Calculations on AsBaCaMgP [Cmc2₁] with r2SCAN+rVV10 yield an electron occupation of the 5p subshell per barium atom of 6.0, a VBM-referenced center of mass of the occupied Ba 5p partial DOS of -13.25 eV, an electron occupation of the 4s subshell per arsenic atom of 1.8, a VBM-referenced center of mass of the occupied As 4s partial DOS of -9.70 eV, an electron occupation of the 4p subshell per arsenic atom of 5.0 and a VBM-referenced center of mass of the occupied As 4p partial DOS of -1.57 eV.
Calculations on AgBaF₇Zr [Pnma] with r2SCAN meta-GGA yield an electron occupation of the 4d subshell per silver atom of 10, a VBM-referenced center of mass of the occupied Ag 4d partial DOS of -0.41 eV, an electron occupation of the 5p subshell per barium atom of 6.0, a VBM-referenced center of mass of the occupied Ba 5p partial DOS of -10.89 eV, an electron occupation of the 4d subshell per zirconium atom of 1.5 and a VBM-referenced center of mass of the occupied Zr 4d partial DOS of -5.15 eV.
With r2SCAN+rVV10, we obtain for LiRb₂S₄Sb [Fddd] an electron occupation of the 4p subshell per rubidium atom of 6.0, a VBM-referenced center of mass of the occupied Rb 4p partial DOS of -10.28 eV, an electron occupation of the 5s subshell per antimony atom of 1.3, a VBM-referenced center of mass of the occupied Sb 5s partial DOS of -10.46 eV, an electron occupation of the 5p subshell per antimony atom of 2.6 and an electron occupation of the 3p subshell per sulfur atom of 4.9.
Calculations on Sb₁₆Se₃ [R3̄m] with r2SCAN+rVV10 yield an electron occupation of the 5s subshell per antimony atom of 1.8, a band center ε_5s − E_F of occupied Sb states of -9.40 eV, an electron occupation of the 5p subshell per antimony atom of 3.1, a band center ε_5p − E_F of occupied Sb states of -3.54 eV, an electron occupation of the 4p subshell per selenium atom of 4.4 and a band center ε_4p − E_F of occupied Se states of -3.61 eV.
With r2SCAN meta-GGA, we obtain for FeHfRhSn [F4̄3m] an electron occupation of the 5s subshell per tin atom of 1.2, a band center ε_5s − E_F of occupied Sn states of -8.78 eV, an electron occupation of the 5p subshell per tin atom of 3.0 and a band center ε_5p − E_F of occupied Sn states of -3.92 eV.
Calculations on Rb3Np2ZrSe6 [C2/m] with r2SCAN+rVV10 yield an electron occupation of the 4p subshell per rubidium atom of 6.0, a band center ε_4p − E_F of occupied Rb states of -12.54 eV, an electron occupation of the 6d subshell per neptunium atom of 2.0, an electron occupation of the 5f subshell per neptunium atom of 4.2, a band center ε_5f − E_F of occupied Np states of -1.19 eV and an electron occupation of the 4d subshell per zirconium atom of 2.7.
Calculations on Sc2InSn [P4/mmm] with r2SCAN meta-GGA yield an electron occupation of the 3d subshell per scandium atom of 1.9, a band center ε_3d − E_F of occupied Sc states of -1.59 eV, an electron occupation of the 5s subshell per indium atom of 1.2, a band center ε_5s − E_F of occupied In states of -5.96 eV, an electron occupation of the 5p subshell per indium atom of 2.4 and a band center ε_5p − E_F of occupied In states of -2.89 eV.
With r2SCAN+rVV10, we obtain for C₆H₁₂BNO₆ [C222₁] an electron occupation of the 2p subshell per oxygen atom of 4.7, a VBM-referenced center of mass of the occupied O 2p partial DOS of -3.32 eV, an electron occupation of the 2p subshell per nitrogen atom of 4.2 and a VBM-referenced center of mass of the occupied N 2p partial DOS of -7.07 eV.
Calculations on CuGaTeS [Cc] with r2SCAN meta-GGA yield an electron occupation of the 3d subshell per copper atom of 9.8, a VBM-referenced center of mass of the occupied Cu 3d partial DOS of -2.10 eV, an electron occupation of the 4s subshell per gallium atom of 1.1, a VBM-referenced center of mass of the occupied Ga 4s partial DOS of -7.80 eV, an electron occupation of the 4p subshell per gallium atom of 1.8 and an electron occupation of the 5s subshell per tellurium atom of 1.7.
Calculations on Ca₂O₆SbY [R3] with r2SCAN meta-GGA yield an electron occupation of the 4d subshell per yttrium atom of 1.3, a VBM-referenced center of mass of the occupied Y 4d partial DOS of -2.12 eV, an electron occupation of the 5s subshell per antimony atom of 0.7, a VBM-referenced center of mass of the occupied Sb 5s partial DOS of -6.96 eV, an electron occupation of the 5p subshell per antimony atom of 1.1 and a VBM-referenced center of mass of the occupied Sb 5p partial DOS of -3.78 eV.
With r2SCAN meta-GGA, we obtain for ScNiRh4In2 [P4/mmm] an electron occupation of the 5s subshell per indium atom of 1.1, a band center ε_5s − E_F of occupied In states of -6.49 eV, an electron occupation of the 5p subshell per indium atom of 2.2 and a band center ε_5p − E_F of occupied In states of -3.49 eV.
With r2SCAN meta-GGA, we obtain for In₅NiZr [P4/mmm] an electron occupation of the 4d subshell per zirconium atom of 3.3, a band center ε_4d − E_F of occupied Zr states of -2.36 eV, an electron occupation of the 3d subshell per nickel atom of 8.9, a band center ε_3d − E_F of occupied Ni states of -2.23 eV, an electron occupation of the 5s subshell per indium atom of 1.1 and a band center ε_5s − E_F of occupied In states of -6.29 eV.
Calculations on MgCo4B4 [Cmme] with r2SCAN meta-GGA yield an electron occupation of the 3d subshell per cobalt atom of 7.9, a band center ε_3d − E_F of occupied Co states of -2.54 eV, an electron occupation of the 2p subshell per boron atom of 2.7 and a band center ε_2p − E_F of occupied B states of -4.81 eV.
Calculations on RhS₃Y₄ [Cmmm] with r2SCAN meta-GGA yield an electron occupation of the 4d subshell per yttrium atom of 2.0, an electron occupation of the 4d subshell per rhodium atom of 8.5, a band center ε_4d − E_F of occupied Rh states of -2.57 eV, an electron occupation of the 3p subshell per sulfur atom of 4.7 and a band center ε_3p − E_F of occupied S states of -5.07 eV.
Calculations on AcP₄PaSr₂ [P2/m] with r2SCAN+rVV10 yield an electron occupation of the 3p subshell per phosphorus atom of 4.1 and a VBM-referenced center of mass of the occupied P 3p partial DOS of -1.55 eV.
With r2SCAN+U, we obtain for Ag₂FeO₄Sc [P3̄m1] an electron occupation of the 2p subshell per oxygen atom of 5.1 and a VBM-referenced center of mass of the occupied O 2p partial DOS of -3.23 eV.